Compound; System; Method; Remark; Result
clean (112̄0) surface of the 4H polytype of SiC; "surface Si atom (bonded to 3 C, and to Cl of the adsorbate; 0.1 Å below the adsorbate-free surface's top heavy atom) beside reacted SiMe3Cl (split into C2H6ClSi (on C and Si) and CH3 (on Si)), adsorbate coverage of 0.93 per nm²"; r2SCAN ΔSCF on r2SCAN+rVV10 geometries; "its lab check passed, but had no case like this; other products may be lower"; "Si 2p3/2 core-level binding energy (CLBE, from the surface's pre-adsorption vacuum level, aligned to one measured peak) 105.85 eV; binding energy offset of the silicon 2p3/2 photoemission peak from the substrate's own peak 0.32 eV; Si 2p3/2 XPS shift due to initial-state effects, measured from the substrate's own peak 0.19 eV; final-state contribution to the Si 2p3/2 core-level shift relative to the substrate peak 0.13 eV"
strontium- and germanium-codoped wurtzite AlN, with 8.33% and 8.33% of cation sites occupied, respectively; stress-free, one Al₄₀Sr₄Ge₄N₄₈ SQS, most favourable unconstrained ferroelectric reversal path identified in a cell of 48 f.u.; r2SCAN+rVV10; -; "transition-state cell volume normalised by the number of cation sites 22.57 Å³; transition-state c/a ratio 1.612; computed electronic band gap (at the transition state) 2.44 eV"